{"compound": "MgY2", "space_group": "I4/mmm", "method": "DFT (PBEsol)", "bulk modulus K [GPa]": 43}
{"compound": "Rh-Ag-Cu-Al compound RhAg2Cu2Al5", "space_group": "Cm, No. 8", "method": "DFT (r2SCAN)", "calculated electronic band gap [eV]": 0.00}